First-principles data

formula & symmetry & system & theory & remark & closest barium–nitrogen distance, charge state +3 [Å] & off-center distance of the Ba dopant, charge state +3 [Å] & closest barium–nitrogen distance, charge state +2 [Å] & off-center distance of the Ba dopant, charge state +2 [Å] & closest barium–nitrogen distance, charge state +1 [Å] & off-center distance of the Ba dopant, charge state +1 [Å] \\
\hline
BN & F-43m & Ba on B's site & DD-RSH-CAM & this charge state isn't settled & 2.08 & 0.01 & 2.05 & 0.14 & 1.87 & 0.36 \\